Computed values

rhombohedral Al1 O3 Sc1 (11-20) surface (space group R3c), 10.1 Å thick
functional: SCAN
remark: doubtful: it includes the strain energy of another functional's geometry
surface energy σ: 1.75 J/m^2

monoclinic ordered Ge$_{0.75}$Si$_{0.25}$ (space group Cm)
functional: GGA-PBE
a-axis length: 13.31 Å
length of lattice vector b: 4.021 Å
cell parameter along the c axis: 11.34 Å
cell angle beta (conventional cell): 115.2 deg

wurtzite CdTe (10-10) surface (space group P6$_3$mc), 7.9 Å thick
functional: r²SCAN
valence band maximum below the vacuum level: 5.56 eV
expt.: CdTe (F-43m): ionisation energy = 5.9 eV (sum of gap and electron affinity)

Si2CN4 (space group Aea2), (100) surface, 5.5 Å film
functional: GGA-PBE
theoretical band gap E$_g$: 3.55 eV

tetragonal Ga1 P1 Se4 (space group I-4)
functional: GGA-PBEsol
remark: doubtful: it includes the strain energy of another functional's geometry
formation energy per atom: -0.25 eV/atom

CuGaTi2O6 (space group R3), Sn substituting for Ga, 1 in 4
functional: SevenNet-0 (machine-learned potential)
ΔE$_{sub}$: 1.34 eV

orthorhombic Ta1 V1 (100) surface (space group Cmmm), 9.6 Å thick
functional: SCAN
remark: doubtful: it includes the strain energy of another functional's geometry
surface energy σ: 2.55 J/m^2

cubic ordered CdTe$_{0.75}$S$_{0.25}$ (space group P-43m)
functional: PBEsol+D3(BJ)
incompressibility: 48 GPa